{"compound": "ordered Mg₀.₂Zn₀.₈S₀.₂Se₀.₈", "space_group": "R3m", "system": "(112̄0) slab, film 6.0 angstroms in thickness", "method": "HSE06", "calculated bandgap energy [eV]": 3.14}
{"compound": "3R-MoS₂", "system": "freestanding sheet, number of layers: 3", "method": "HSE06@PBE", "calculated bandgap energy [eV]": 1.51}
{"compound": "ordered In₀.₅Ga₀.₅AlO₃", "space_group": "Cm", "method": "GGA-PBE", "calculated bandgap energy [eV]": 2.91}
{"compound": "ZrSSe", "space_group": "P-3m1", "system": "sheet, 4 layers", "method": "r2SCAN+rVV10", "calculated bandgap energy [eV]": 0.37, "measured": "ZrSSe (P-3m1): band gap 1.46 eV (single crystal, n-type, approximate)"}